{"formula": "orthorhombic Cd2ZnO3", "sg": "Imm2", "xc": "r2SCAN", "V/N [Å³/atom]": 15}
{"formula": "triclinic Al19CrO30", "sg": "P1", "xc": "r2SCAN+U, with HSE06's ε∞", "εs": 10}
{"formula": "trigonal HfTaC", "sg": "P3m1", "xc": "r2SCAN", "calculated density [g cm⁻³]": 13.79, "E_compound − E_competing phases [meV atom⁻¹]": 78, "cohesive energy Ec [eV atom⁻¹]": 7.99, "Fermi-level density of states [per eV per atom]": 0.77}
{"formula": "triclinic W3O5(PO4)2", "sg": "P-1", "xc": "r2SCAN+rVV10", "G [GPa]": 66, "elastic modulus (E) [GPa]": 156}
{"formula": "orthorhombic RbZnInAs2", "sg": "Pnma", "xc": "HSE06+D3", "net spin moment [μ_B/atom]": 0.0}
{"formula": "rhombohedral Ti2Te2S", "sg": "R-3m", "xc": "r2SCAN+rVV10", "K0 [GPa]": 44}
{"formula": "monoclinic CoRh2", "sg": "Cm", "xc": "r2SCAN", "highest magnetic moment on any atom [μ_B]": 2.25, "magnetisation μ0M [T]": 0.98, "magnitude of the spin polarization at the Fermi level [%]": 8, "E(lowest non-FM order) − E(FM) [meV per magnetic atom]": 35}
{"formula": "CsBaP", "sg": "P4/nmm", "xc": "r2SCAN+rVV10", "V/N [Å³/atom]": 42}